| Crystal | Symmetry | System | Functional | Remark | Surface energy [J m-2] |
|---|---|---|---|---|---|
| orthorhombic Cs2BaSiO4 | Cmce, No. 64 | (001) facet | r2SCAN meta-GGA | may be polar | 0.97 |
| monoclinic Hf3Zr2N4 | C2/m, No. 12 | (201) facet | r2SCAN meta-GGA | - | 1.76 |
| rhombohedral Zn15Hf16GeO48 | R3, No. 146 | (10-11) facet | r2SCAN meta-GGA | may be polar | 1.74 |
| Ag4MgCd8In3Se15I | Pm | (11-1) surface | r2SCAN meta-GGA | - | 0.38 |
| tetragonal Ag2ZnTiS4 | I-4, No. 82 | (001) facet | r2SCAN meta-GGA | - | 0.51 |
| cubic RuC53 | F-43m, No. 216 | (110) facet | r2SCAN meta-GGA | - | 3.90 |
| monoclinic TaW2Mo | C2/m, No. 12 | (40-1) facet | r2SCAN meta-GGA | - | 3.27 |
| orthorhombic KBa4LaIn4O12 | Cmmm, No. 65 | (101) facet | r2SCAN meta-GGA | - | 0.87 |
| rhombohedral CaThSb2 | R-3m, No. 166 | (10-17) facet | r2SCAN meta-GGA | - | 0.70 |
| orthorhombic Ga5Al4SbAs6P2 | Imm2, No. 44 | (010) facet | r2SCAN meta-GGA | - | 0.63 |
| tetragonal ZnBeTe2 | I-42d, No. 122 | (102) facet | r2SCAN meta-GGA | - | 0.37 |
| tetragonal Zn26PdO27 | I4/mmm, No. 139 | (100) facet | r2SCAN meta-GGA | - | 1.06 |
| monoclinic LiSrAlN2 | P21/c, No. 14 | (102) facet | r2SCAN meta-GGA | - | 0.79 |
| hexagonal HfTiCu | P63/mmc, No. 194 | (11-24) facet | r2SCAN meta-GGA | - | 1.81 |
| orthorhombic CsCu2VSe4 | Ama2, No. 40 | (010) facet | r2SCAN meta-GGA | - | 0.13 |
| monoclinic Al2GeO5 | Cc, No. 9 | (100) facet | r2SCAN meta-GGA | may be polar | 1.77 |
| hexagonal LaCo2Al3 | P6/mmm, No. 191 | (10-10) facet | r2SCAN meta-GGA | - | 1.36 |
| tetragonal Ti2NbWC4 | I-4m2, No. 119 | (001) facet | r2SCAN meta-GGA | - | 1.55 |
| orthorhombic Mn5As4 | Cmc21, No. 36 | (130) facet | r2SCAN meta-GGA | - | 0.86 |
| triclinic Na7EuBe8SiO4(AsO4)7 | P1, No. 1 | (101) facet | r2SCAN meta-GGA | - | 0.73 |
| hexagonal CaInN | P63mc, No. 186 | (10-10) facet | r2SCAN meta-GGA | - | 0.74 |
| orthorhombic ScNi | Pnma, No. 62 | (102) facet, spin-unpolarized | r2SCAN meta-GGA | - | 1.55 |
| trigonal Sr2CaF6 | P-3m1, No. 164 | (01-12) facet | r²SCAN+rVV10 | - | 0.63 |
| orthorhombic Ta7WGe16 | P222, No. 16 | (211) facet | r2SCAN meta-GGA | - | 1.18 |
| Ni3IrAs3Se5 | P1 | (010) surface, no spin | r2SCAN meta-GGA | - | 0.47 |
| tetragonal Pt3AgSn6 | I4/mmm, No. 139 | (112) facet | r2SCAN meta-GGA | - | 0.52 |
| BaCaBe4N4 | P4/nbm | (001) surface | r2SCAN meta-GGA | may be polar | 1.79 |
| MgTaN2 | R-3m | (10-17) surface | r2SCAN meta-GGA | - | 1.48 |
| orthorhombic TiTa2ON4 | Cmcm, No. 63 | (023) facet | r2SCAN meta-GGA | - | 1.12 |
| monoclinic Hf2Ta4Rh5Ir2Sb7 | C2, No. 5 | (20-1) facet | r2SCAN meta-GGA | - | 1.69 |
| monoclinic Ag2CuVO4 | Cc, No. 9 | (10-1) facet | r2SCAN meta-GGA | - | 0.47 |
| triclinic NiAl6TiO12 | P-1, No. 2 | (011) facet | r2SCAN meta-GGA | - | 1.76 |